Computed values

Q: What does HSE06 give for a P atom occupying an O lattice site (PO) in monoclinic HfO2 (3-fold Hf-coordinated O site, mean distance 2.08 Å, total magnetic moment 0 μB for q = +1 and 1 μB for q = 0) (remark: it has rearranged away from the named sites; a lower electronic state was found; one charge is never the lowest (negative U); such energies were too low in their lab check)?
A: The classical (Franck-Condon) emission energy for radiative electron capture at charge +1 is 0.23 eV and the vertical photoionization energy for electron emission from charge state 0 is 4.16 eV.

Task: estimate the r²SCAN result for Si on N's site next to a vacancy of N in beta-Si3N4 (space group P63/m) (on the N site with 3 Si neighbours at a mean 1.73 Å and the N site with 3 Si neighbours at a mean 1.74 Å, net spin 0 μB at charge +2 and 1 μB at charge +1, in a metastable form at charge +1) (remark: such energies were too low in their lab check).
Answer: classical (Franck-Condon) emission energy for radiative electron capture at charge +2 1.91 eV, vertical photoionization energy for electron emission from charge state +1 3.75 eV, vertical transition energy for radiative hole capture, initial charge state +1 1.24 eV and vertical photoionization energy for hole emission from charge state +2 3.08 eV

Q: What does r²SCAN give for a P atom occupying an O lattice site (PO) in quartz (SiO2) (space group P3221) (total magnetic moment 2 μB for q = +1 and 1 μB for q = 0) (remark: the spin is unsure; such energies were too low in their lab check)?
A: The classical (Franck-Condon) emission energy for radiative electron capture at charge +1 is 3.93 eV, the vertical photoionization energy for electron emission from charge state 0 is 6.28 eV, the vertical transition energy for radiative hole capture, initial charge state 0 is 0.33 eV and the vertical photoionization energy for hole emission from charge state +1 is 2.68 eV.

Q: What does HISS give for an Al vacancy defect (VAl) in α-Al2O3 (space group R-3c) (overall spin moment 2 μB when the defect charge is +1, 3 μB when it is 0, metastable arrangement when it is +1) (remark: may be a broken-symmetry spin state; the spin is unsure; such values missed their lab check)?
A: The classical (Franck-Condon) emission energy for radiative electron capture at charge +1 is 6.43 eV and the vertical photoionization energy for hole emission from charge state +1 is 3.02 eV.